Simulation summary

At the revPBE+D3(BJ) level, a (001) slab of cubic sodium selenoantimonate (film thickness 14.8 Å) (remark: doubtful: it includes the strain energy of another functional's geometry) shows a specific surface energy of 0.55 J/m2. According to GGA-PBE, a (100) slab of SnGeO₄ (Pmn2₁) (film thickness 4.6 Å) has a specific surface energy of 1.56 J/m2. According to MACE-MPA-0 (machine-learned potential), a (001) slab of MoW₂ (I4/mmm) (film thickness 9.4 Å) has a specific surface energy of 3.99 J/m2. According to PET-MAD-S 1.6 (machine-learned potential), a (010) slab of cotunnite (lead(II) chloride) (film thickness 6.7 Å) has a specific surface energy of 0.22 J/m2. At the r²SCAN level, the (110) surface of xenotime YPO4 (I41/amd) (12.2 Å film) shows a specific surface energy of 1.06 J/m2. According to rigid-ion Morse (force field), a (001) slab of baddeleyite (zirconium dioxide) (film thickness 8.0 Å) has a specific surface energy of 2.51 J/m2. Experiment gives ZrO2 (monoclinic, P21/c) a mean surface energy of 1.9 J/m² (surface enthalpy, derived from experimental data). At the SCAN level, a (100) slab of PbK₂PCl (Cmmm) (film thickness 9.8 Å) (remark: doubtful: it includes the strain energy of another functional's geometry) shows a specific surface energy of 0.13 J/m2. According to PET-OMat-S (machine-learned potential), a (010) slab of WThB₄ (Cmmm) (film thickness 4.8 Å) has a specific surface energy of 2.14 J/m2. At the PET-MAD-S 1.6 (machine-learned potential) level, a (010) slab of CdSb₄ (P2₁/c) (film thickness 12.1 Å) shows a specific surface energy of 0.42 J/m2. According to GGA-PBEsol, a (110) slab of Mo₄W₃ (C2/m) (film thickness 12.9 Å) has a specific surface energy of 3.48 J/m2. At the MACE-MPA-0 (machine-learned potential) level, the (010) surface of 2-MnP4 (P-1) (16.3 Å film) shows a specific surface energy of 0.76 J/m2. At the r²SCAN level, the (100) surface of TaMo (Cmmm) (11.3 Å film) shows a specific surface energy of 3.48 J/m2. At the GGA-PBE level, a (112̄0) slab of BiAu₂InSb₂ (R3m) (film thickness 4.6 Å) shows a specific surface energy of 0.25 J/m2. At the GGA-PBE level, the (100) surface of IrNiGe2 (Pmn21) (3.6 Å film) shows a specific surface energy of 1.14 J/m2. According to vdW-DF-C09, a (010) slab of TaAlLi₄O₆ (Amm2) (film thickness 5.2 Å) (remark: doubtful: it includes the strain energy of another functional's geometry) has a specific surface energy of 0.79 J/m2. According to SevenNet-0 (machine-learned potential), a (100) slab of Al₅N₃As₂ (I4̄m2) (film thickness 7.1 Å) has a specific surface energy of 0.76 J/m2. At the PET-OMat-S (machine-learned potential) level, a (001) slab of face-centered tetragonal indium (film thickness 6.8 Å) shows a specific surface energy of 0.32 J/m2. In experiments on In (I4/mmm), the mean surface energy is 0.63 J/m² (generally measured just below the melting point). According to GGA-PBEsol, a (110) slab of Li₂NaKTe₂ (Pmma) (film thickness 9.3 Å) has a specific surface energy of 0.35 J/m2. At the PET-OMat-S (machine-learned potential) level, the (100) surface of NbMoPd2Si2 (Pmn21) (3.7 Å film) shows a specific surface energy of 1.95 J/m2. At the PET-OMat-S (machine-learned potential) level, the (010) surface of marcasite FeTe2 (Pnnm) (12.2 Å film) shows a specific surface energy of 0.67 J/m2. At the GGA-PBE level, a (110) slab of cubic gallium(III) nitride (film thickness 7.9 Å) (remark: doubtful: it includes the strain energy of another functional's geometry) shows a specific surface energy of 1.83 J/m2. According to GGA-PBE, the (11-20) surface of CuGaSSe (P3m1) (7.9 Å film) has a specific surface energy of 0.13 J/m2. At the PET-OMat-S (machine-learned potential) level, a (010) slab of GaAlIn₃P₅ (Cm) (film thickness 4.0 Å) shows a specific surface energy of 0.53 J/m2. At the PBE+D3(BJ) level, a (100) slab of Zn₂MgO₃ (C2/m) (film thickness 4.5 Å) (remark: doubtful: it includes the strain energy of another functional's geometry) shows a specific surface energy of 2.25 J/m2.